First-principles data

the reaction Al(CH3)3Cl* + Rh(CO)2* → Al(CH3)2Cl* + Rh(CH3)(CO)2* on Al/Rh-terminated RhAl(110)
functional: harmonic transition-state theory on rev-vdW-DF2
remark: this method missed its lab check on barriers; a pose with a barely broken bond is lower
log10 of the forward rate constant in s⁻¹ at 200 °C, per site at unit coverages: 6.1
log10 of the forward rate constant in s⁻¹ at 300 °C, per site at unit coverages: 7.5
log10 of the forward rate constant in s⁻¹ at 400 °C, per site at unit coverages: 8.4

H elimination from adsorbed cyclo[CH$_{2}$CH$_{2}$CH$_{2}$CHCH] to adsorbed cyclo[CH$_{2}$CH$_{2}$CHCHCH] plus adsorbed H on the Si-terminated TaSi$_{2}$(10$\bar{1}$2) surface
functional: rev-vdW-DF2
length of the breaking C-H bond in the transition state: 1.56 Å
abs(ν$_{imag}$) at the TS, rigid slab: 759 cm-1
net Bader charge of the adsorbate at the transition state: -0.99 e
change in forward activation energy on including zero-point energy: -0.15 eV